Computed values

Crystal  Case  Method  Remark  Activation energy relative to the separately adsorbed reactants [eV]
reaction of adsorbed Ir(acac)3 with adsorbed H to Ir(acac)2* + Hacac* on Ir(100)  Hacac: acetylacetone (enol), acac: acetylacetonate  rev-vdW-DF2  this method missed its lab check; only an estimate, as no saddle converged  2.29
reaction of adsorbed H₂O with adsorbed Cl to give adsorbed HCl and adsorbed OH on Mo(110) pre-covered with 5.3 Cl atoms per nm²  1.12 nm² of surface per periodic cell  rev-vdW-DF2  this method missed its lab check on clean surfaces' barriers; the layer rearranges into a higher form than its reference, and a lower one may exist; the saddle has no imaginary mode on a rigid slab  1.05
surface step AlH₃Cl* + NiCl* → AlH₂Cl* + NiHCl* on the aluminum-terminated (100) face of NiAl  -  r2SCAN+rVV10//rev-vdW-DF2  the same calculation in rev-vdW-DF2 missed its lab check  0.50
surface reaction of adsorbed Al(CH₃)₃I with adsorbed Cu, giving adsorbed Al(CH₃)₂I and Cu(CH₃), on the mixed Al/Cu-terminated (101) face of θ-CuAl₂  -  r2SCAN+rVV10//rev-vdW-DF2  the same calculation in rev-vdW-DF2 missed its lab check; the saddle is only one stage's, and another may be higher; DFT didn't follow the whole path  0.56
reaction Ru(cymene)(tmm)* + O* → Ru(CH2C(CH)CH2)(cymene)* + OH* on Ru(0001) precovered with 7.5 O per nm²  1.59 nm² cell, cymene: p-cymene, tmm: trimethylenemethane  RPBE//rev-vdW-DF2  -  1.10
reaction Rh(EtCp)(cod)* + O* → Rh(cyclo[CCH2CH2CHCHCH2CH2CH])(EtCp)* + OH* on Rh(211) precovered with 7.9 O per nm²  1.78 nm² cell, cod: 1,5-cyclooctadiene  optB88-vdW//rev-vdW-DF2  the same calculation in rev-vdW-DF2 missed its lab check on clean surfaces' barriers; the layer rearranges into a higher form than its reference, and a lower one may exist; the barrier may be too high, as the path starts above the reactants' lowest state; the surface itself rearranges  1.73
reaction of adsorbed MoO₂Br₂ with adsorbed SiCl₃ to adsorbed MoO₂Br and adsorbed SiBrCl₃ on Mo/Si-terminated tetragonal MoSi₂(110)  -  RPBE//rev-vdW-DF2  -  0.78
the reaction WCl5* + Si(CH3)3* → WCl4* + SiCl(CH3)3* on W(110)  -  optB88-vdW//rev-vdW-DF2  the same calculation in rev-vdW-DF2 missed its lab check; only an estimate, as no saddle converged  2.26
the reaction ZrF2* + H* → ZrF* + HF* on Al-terminated D023-ZrAl3(110)  -  optB88-vdW//rev-vdW-DF2  the same calculation in rev-vdW-DF2 missed its lab check; the saddle is only one stage's, and another may be higher; DFT didn't follow the whole path  2.41
elementary step Hf(NH)F₄* + H* → Hf(NH)F₃* + HF* on Hf/N-terminated HfN(100)  -  optB88-vdW//rev-vdW-DF2  the same calculation in rev-vdW-DF2 missed its lab check; freeing the products takes more than this barrier; only an estimate, as no saddle converged; a reactant or product has no intact minimum  3.15
the reaction WCl6* + Si* → WCl5* + SiCl* on Si-terminated tetragonal WSi2(112) precovered with 14.5 Si per nm²  1.24 nm² cell  rev-vdW-DF2  this method missed its lab check on clean surfaces' barriers; the layer rearranges into a lower form than its reference; an adsorbed state may be short-lived; the surface itself rearranges; the search may have missed a lower arrangement of the layer  1.02